DFT results

When Mg4SeTe3 in Cm (+3% biaxial strain in the (001) plane) is calculated with DFT (PBE), the unit-cell parameter a is 17.11 Å, the length of lattice vector b is 4.654 Å, the unit-cell parameter c is 7.675 Å, the crystallographic density D$_{x}$ is 3.502 g/cm³, the mean distance to the closest neighbouring atom is 2.729 Å and the shortest center-to-vertex distance in the Se coordination polyhedron is 2.651 Å. We ran DFT (PBEsol) on NbMnIrNi in Pmm2 (under uniaxial strain of +0.5% in the [100] direction) and found that its unit-cell parameter a is 2.743 Å, its length of lattice vector b is 3.678 Å, its unit-cell parameter c is 5.355 Å, its crystallographic density D$_{x}$ is 12.25 g/cm³, its mean distance to the closest neighbouring atom is 2.578 Å and its shortest center-to-vertex distance in the Mn coordination polyhedron is 2.608 Å. We ran DFT (PBE) on ordered Sn$_{0.25}$Ge$_{0.25}$Si$_{0.5}$O$_{2}$ in Pm and found that its unit-cell parameter a is 4.401 Å, its length of lattice vector b is 2.883 Å, its unit-cell parameter c is 8.967 Å, its crystallographic density D$_{x}$ is 5.481 g/cm³, its mean distance to the closest neighbouring atom is 1.848 Å and its conventional unit cell angle β is 90.10 °. We ran r²SCAN+D3(BJ) on ordered Hf$_{0.5}$Zr$_{0.5}$Cl$_{4}$ in P2 (+1.5% isotropic strain within the (001) plane) and found that its unit-cell parameter a is 6.287 Å, its length of lattice vector b is 7.444 Å, its unit-cell parameter c is 6.284 Å, its crystallographic density D$_{x}$ is 3.314 g/cm³, its mean distance to the closest neighbouring atom is 2.383 Å and its shortest center-to-vertex distance in the Hf coordination polyhedron is 2.302 Å. When ordered Sn$_{0.5}$Ge$_{1.5}$SiN$_{4}$ in Pm (-0.5% isotropic strain within the (010) plane) is calculated with DFT (PBE), the unit-cell parameter a is 7.997 Å, the length of lattice vector b is 3.103 Å, the unit-cell parameter c is 8.098 Å, the crystallographic density D$_{x}$ is 4.791 g/cm³, the mean distance to the closest neighbouring atom is 1.807 Å and the shortest center-to-vertex distance in the Ge coordination polyhedron is 1.842 Å. When ordered SnGe$_{0.5}$Si$_{1.5}$N$_{4}$ in Pm (+1% isotropic strain within the (001) plane) is calculated with DFT (PBEsol), the unit-cell parameter a is 8.114 Å, the length of lattice vector b is 3.115 Å, the unit-cell parameter c is 8.084 Å, the crystallographic density D$_{x}$ is 4.707 g/cm³, the mean distance to the closest neighbouring atom is 1.793 Å and the shortest center-to-vertex distance in the Si coordination polyhedron is 1.724 Å. When ordered SrZr$_{0.5}$Ti$_{0.5}$O$_{3}$ in P4/mmm (external pressure of 5 GPa) is calculated with DFT (PBE), the unit-cell parameter a is 5.665 Å, the unit-cell parameter c is 4.037 Å, the crystallographic density D$_{x}$ is 5.258 g/cm³, the mean distance to the closest neighbouring atom is 2.144 Å and the mean Sr-site bond distance (CN = 12) is 2.840 Å. When Pd$_{6}$Ge$_{2}$Si in P-6 is calculated with DFT (PBE), the unit-cell parameter a is 6.680 Å, the unit-cell parameter c is 3.534 Å, the crystallographic density D$_{x}$ is 9.870 g/cm³, the mean distance to the closest neighbouring atom is 2.503 Å, the shortest center-to-vertex distance in the Pd coordination polyhedron is 2.445 Å and the longest center-to-vertex distance in the Pd coordination polyhedron is 3.252 Å.